DFT results

polar orthorhombic ZrO$_2$ (space group 29) with cation-site Gd at 6.25% and compensating O vacancies on 1.56% of the O sublattice, film constrained in plane to the (111) net of the polar phase, biaxially strained by -2%, own lowest-energy orientation, alloy modeled by one Zr$_{30}$Gd$_2$O$_{63}$ SQS by r2SCAN+rVV10 (remark: not checked against measurements; the polar phase is strongly distorted; the best-oriented polar phase is strongly distorted) => energy relative to the polar o-phase (Pca2_1) film 0.0 meV per formula unit
aluminum-doped tetragonal Hf$_{0.5}$Zr$_{0.5}$O$_2$ (space group P42/nmc) with Al on 6.25% of its cation sites and compensating vacancies on 1.56% of its O sites, film constrained in plane to the (111) net of the polar phase, biaxially strained by -1%, own lowest-energy orientation, alloy modeled by one Hf$_{15}$Zr$_{15}$Al$_2$O$_{63}$ SQS by r2SCAN+rVV10 (remark: this method missed its lab check; the tetragonal cell is distorted, and is tetragonal only on average) => energy relative to the polar o-phase (Pca2_1) film 3.5 meV per formula unit
monoclinic (P21/c) ZrO2 with Sr on 3.12% of the cation sites and compensating vacancies on 1.56% of the O sites, clamped to the polar phase's (001) plane at +3% biaxial strain, in its own lowest orientation, one quasi-random Zr31SrO63 cell by LDA (remark: not checked against measurements) => energy relative to the polar o-phase (Pca2_1) film -91.3 meV per formula unit
polar orthorhombic (Pca21) HfO2 with Mg on 3.12% of the cation sites and compensating vacancies on 1.56% of the O sites, clamped to the polar phase's (001) plane at -3% biaxial strain, in its own lowest orientation, one quasi-random Hf31MgO63 cell by r2SCAN (remark: not checked against measurements) => energy relative to the polar o-phase (Pca2_1) film -61.4 meV per formula unit
polar o-ZrO$_2$ with 6.25% of the cations replaced by Ti, film constrained in plane to the (001) net of the polar phase, biaxially strained by -2%, own lowest-energy orientation, alloy modeled by one Zr$_{30}$Ti$_2$O$_{64}$ SQS by LDA (remark: not checked against measurements) => energy relative to the polar o-phase (Pca2_1) film -22.0 meV per formula unit
antipolar orthorhombic (Pbca) Hf$_{0.5}$Zr$_{0.5}$O$_2$ doped with 6.25 cat.% Sc, charge-compensated by oxygen vacancies on 1.56% of the O sites, film constrained in plane to the (111) net of the polar phase, biaxially strained by 0%, own lowest-energy orientation, alloy modeled by one Hf$_{15}$Zr$_{15}$Sc$_2$O$_{63}$ SQS by LDA (remark: not checked against measurements) => energy relative to the polar o-phase (Pca2_1) film -12.9 meV per formula unit
antipolar orthorhombic (Pbca) ZrO$_2$ doped with 3.12 cat.% Ba, charge-compensated by oxygen vacancies on 1.56% of the O sites, film constrained in plane to the (001) net of the polar phase, biaxially strained by 0%, own lowest-energy orientation, alloy modeled by one Zr$_{31}$BaO$_{63}$ SQS by LDA (remark: not checked against measurements) => energy relative to the polar o-phase (Pca2_1) film -12.2 meV per formula unit
P21/c HfO$_2$ with 6.25% of the cations replaced by Al, charge-balanced by O vacancies at 1.56% site concentration, film constrained in plane to the (111) net of the polar phase, biaxially strained by +2%, own lowest-energy orientation, alloy modeled by one Hf$_{30}$Al$_2$O$_{63}$ SQS by HSE06 on r2SCAN+rVV10 geometries (remark: not checked against measurements) => energy relative to the polar o-phase (Pca2_1) film 15.1 meV per formula unit
polar orthorhombic (Pca21) HfO2, clamped to the polar phase's (101) plane at +1% biaxial strain, in its own lowest orientation by r2SCAN (remark: not checked against measurements) => energy relative to the polar o-phase (Pca2_1) film -0.4 meV per formula unit
antipolar orthorhombic (Pbca) ZrO$_2$ doped with 6.25 cat.% Sc, charge-compensated by oxygen vacancies on 1.56% of the O sites, film constrained in plane to the (111) net of the polar phase, biaxially strained by -1%, own lowest-energy orientation, alloy modeled by one Zr$_{30}$Sc$_2$O$_{63}$ SQS by LDA (remark: not checked against measurements) => energy relative to the polar o-phase (Pca2_1) film -11.8 meV per formula unit
non-polar orthorhombic (Pbcn) HfO2 with Ti on 6.25% of the cation sites, clamped to the polar phase's (111) plane at +1% biaxial strain, in its own lowest orientation, one quasi-random Hf30Ti2O64 cell by r2SCAN (remark: not checked against measurements) => energy relative to the polar o-phase (Pca2_1) film 22.4 meV per formula unit
monoclinic (P21/c) HfO2 with Sr on 3.12% of the cation sites and compensating vacancies on 1.56% of the O sites, clamped to the polar phase's (111) plane at +1% biaxial strain, in its own lowest orientation, one quasi-random Hf31SrO63 cell by r2SCAN (remark: not checked against measurements) => energy relative to the polar o-phase (Pca2_1) film 27.6 meV per formula unit
Si-doped t-HfO$_2$ (P42/nmc, 6.25% Si on cation sites), film constrained in plane to the (001) net of the polar phase, biaxially strained by +1%, own lowest-energy orientation, alloy modeled by one Hf$_{30}$Si$_2$O$_{64}$ SQS by HSE06 on r2SCAN+rVV10 geometries (remark: the same calculation in r2SCAN+rVV10 missed its lab check; the polar phase is strongly distorted; the tetragonal cell is distorted, and is tetragonal only on average) => energy relative to the polar o-phase (Pca2_1) film -19.6 meV per formula unit
P21/c Hf$_{0.5}$Zr$_{0.5}$O$_2$ with 3.12% of the cations replaced by Mg, charge-balanced by O vacancies at 1.56% site concentration, film constrained in plane to the (111) net of the polar phase, biaxially strained by +3%, own lowest-energy orientation, alloy modeled by one Zr$_{16}$Hf$_{15}$MgO$_{63}$ SQS by HSE06 on r2SCAN+rVV10 geometries (remark: not checked against measurements) => energy relative to the polar o-phase (Pca2_1) film -46.2 meV per formula unit
ZrO$_2$ (Pca2₁), in-plane cell vectors of the polar phase's (001) plane scaled by +1% biaxial strain, own orientation of lowest energy by LDA (remark: not checked against measurements) => energy relative to the polar o-phase (Pca2_1) film -3.5 meV per formula unit
Hf$_{0.5}$Zr$_{0.5}$O$_2$ (Pca2₁), film constrained in plane to the (001) net of the polar phase, biaxially strained by 0%, own lowest-energy orientation, alloy modeled by one Hf$_{16}$Zr$_{16}$O$_{64}$ SQS by r2SCAN+rVV10 (remark: not checked against measurements) => energy relative to the polar o-phase (Pca2_1) film 0.0 meV per formula unit
P21/c ZrO$_2$ with 3.12% of the cations replaced by Mg, charge-balanced by O vacancies at 1.56% site concentration, film constrained in plane to the (001) net of the polar phase, biaxially strained by +1%, own lowest-energy orientation, alloy modeled by one Zr$_{31}$MgO$_{63}$ SQS by r2SCAN (remark: not checked against measurements) => energy relative to the polar o-phase (Pca2_1) film -43.7 meV per formula unit
yttrium-doped tetragonal ZrO$_2$ (space group P42/nmc) with Y on 6.25% of its cation sites and compensating vacancies on 1.56% of its O sites, film constrained in plane to the (001) net of the polar phase, biaxially strained by 0%, own lowest-energy orientation, alloy modeled by one Zr$_{30}$Y$_2$O$_{63}$ SQS by HSE06 on r2SCAN+rVV10 geometries (remark: the same calculation in r2SCAN+rVV10 missed its lab check) => energy relative to the polar o-phase (Pca2_1) film 15.0 meV per formula unit
polar o-ZrO$_2$ with 6.25% of the cations replaced by Si, film constrained in plane to the (111) net of the polar phase, biaxially strained by 0%, own lowest-energy orientation, alloy modeled by one Zr$_{30}$Si$_2$O$_{64}$ SQS by r2SCAN (remark: not checked against measurements) => energy relative to the polar o-phase (Pca2_1) film 0.0 meV per formula unit
barium-doped tetragonal HfO$_2$ (space group P42/nmc) with Ba on 3.12% of its cation sites and compensating vacancies on 1.56% of its O sites, film constrained in plane to the (001) net of the polar phase, biaxially strained by -2%, own lowest-energy orientation, alloy modeled by one Hf$_{31}$BaO$_{63}$ SQS by LDA (remark: the same calculation in r2SCAN+rVV10 missed its lab check; the tetragonal cell is distorted, and is tetragonal only on average) => energy relative to the polar o-phase (Pca2_1) film 44.1 meV per formula unit
non-polar orthorhombic (Pbcn) HfO2 with uncompensated vacancies on 3.12% of the O sites, lattice-matched to the (001) plane of the polar phase at 0% biaxial strain, in its own lowest-energy orientation, Hf$_{32}$O$_{62}$ supercell by LDA (remark: not checked against measurements) => energy relative to the polar o-phase (Pca2_1) film 160.4 meV per formula unit
tetragonal (P42/nmc) Hf0.5Zr0.5O2 with Ce on 6.25% of the cation sites, clamped to the polar phase's (001) plane at -2% biaxial strain, in its own lowest orientation, one quasi-random Hf15Zr15Ce2O64 cell by HSE06 on r2SCAN+rVV10 geometries (remark: the same calculation in r2SCAN+rVV10 missed its lab check) => energy relative to the polar o-phase (Pca2_1) film 32.5 meV per formula unit
polar orthorhombic Hf$_{0.5}$Zr$_{0.5}$O$_2$ (space group 29) with cation-site Y at 6.25% and compensating O vacancies on 1.56% of the O sublattice, film constrained in plane to the (111) net of the polar phase, biaxially strained by +2%, own lowest-energy orientation, alloy modeled by one Hf$_{15}$Zr$_{15}$Y$_2$O$_{63}$ SQS by r2SCAN (remark: not checked against measurements) => energy relative to the polar o-phase (Pca2_1) film 0.0 meV per formula unit
polar orthorhombic (Pca21) ZrO2 with Ca on 3.12% of the cation sites and compensating vacancies on 1.56% of the O sites, clamped to the polar phase's (111) plane at -2% biaxial strain, in its own lowest orientation, one quasi-random Zr31CaO63 cell by LDA (remark: not checked against measurements) => energy relative to the polar o-phase (Pca2_1) film 0.0 meV per formula unit
lanthanum-doped tetragonal Hf$_{0.5}$Zr$_{0.5}$O$_2$ (space group P42/nmc) with La on 6.25% of its cation sites and compensating vacancies on 1.56% of its O sites, film constrained in plane to the (111) net of the polar phase, biaxially strained by -3%, own lowest-energy orientation, alloy modeled by one Hf$_{15}$Zr$_{15}$La$_2$O$_{63}$ SQS by r2SCAN (remark: the same calculation in r2SCAN+rVV10 missed its lab check; the tetragonal cell is distorted, and is tetragonal only on average) => energy relative to the polar o-phase (Pca2_1) film -56.2 meV per formula unit
monoclinic (P21/c) HfO2 with Ce on 6.25% of the cation sites, clamped to the polar phase's (001) plane at +2% biaxial strain, in its own lowest orientation, one quasi-random Hf30Ce2O64 cell by r2SCAN (remark: not checked against measurements) => energy relative to the polar o-phase (Pca2_1) film -78.8 meV per formula unit
Ge-doped m-Hf$_{0.5}$Zr$_{0.5}$O$_2$ (P21/c), 6.25 cat% Ge, film constrained in plane to the (001) net of the polar phase, biaxially strained by -2%, own lowest-energy orientation, alloy modeled by one Hf$_{15}$Zr$_{15}$Ge$_2$O$_{64}$ SQS by PBEsol (remark: not checked against measurements) => energy relative to the polar o-phase (Pca2_1) film -48.8 meV per formula unit
Ce-doped m-ZrO$_2$ (P21/c), 6.25 cat% Ce, film constrained in plane to the (001) net of the polar phase, biaxially strained by -3%, own lowest-energy orientation, alloy modeled by one Zr$_{30}$Ce$_2$O$_{64}$ SQS by r2SCAN (remark: not checked against measurements; the monoclinic phase is strongly distorted) => energy relative to the polar o-phase (Pca2_1) film -28.6 meV per formula unit
polar orthorhombic Hf$_{0.5}$Zr$_{0.5}$O$_2$ (space group 29) with cation-site Ca at 3.12% and compensating O vacancies on 1.56% of the O sublattice, film constrained in plane to the (111) net of the polar phase, biaxially strained by 0%, own lowest-energy orientation, alloy modeled by one Zr$_{16}$Hf$_{15}$CaO$_{63}$ SQS by PBEsol (remark: not checked against measurements) => energy relative to the polar o-phase (Pca2_1) film 0.0 meV per formula unit
polar orthorhombic ZrO$_2$ (space group 29) with cation-site Al at 6.25% and compensating O vacancies on 1.56% of the O sublattice, film constrained in plane to the (111) net of the polar phase, biaxially strained by +1%, own lowest-energy orientation, alloy modeled by one Zr$_{30}$Al$_2$O$_{63}$ SQS by HSE06 on r2SCAN+rVV10 geometries (remark: not checked against measurements) => energy relative to the polar o-phase (Pca2_1) film 0.0 meV per formula unit